Calculated properties

compound & symmetry & functional & absorption of a small sphere in water (400 to 700 nm) [μm²/μm³] & absorption of a small sphere in water (700 to 1350 nm) [μm²/μm³] \\
\hline
TiPtAl & P$\bar{6}$2c & r²SCAN & 14 & 3.2 \\
ZrFeAl$_{5}$ & P4/mmm & r²SCAN & 14 & 5.8 \\
YNi2Zn5 & Immm & r²SCAN & 19 & 3.1 \\
Mg$_{5}$Sn$_{2}$ & Ibam & r²SCAN & 9.2 & 4.3 \\
La$_{2}$GaGe$_{3}$ & Pmm2 & r²SCAN & 19 & 4.4 \\
Ba2AgAl7 & P-4m2 & r²SCAN & 12 & 5.4 \\
Ca$_{6}$Zn$_{5}$Sn & Immm & r²SCAN & 28 & 7.3 \\
TiSiS & P4/nmm & r²SCAN & 9.4 & 3.0 \\
BaMg$_{6}$In$_{6}$ & Immm & r²SCAN & 9.5 & 3.0 \\
CaCuZn$_{2}$ & Cmcm & r²SCAN & 23 & 3.8 \\
Hf3RhIr2 & P4/mmm & r²SCAN & 19 & 5.1 \\
La$_{6}$Os$_{2}$PtBr$_{3}$ & C2/m & r2SCAN+rVV10 & 11 & 8.4 \\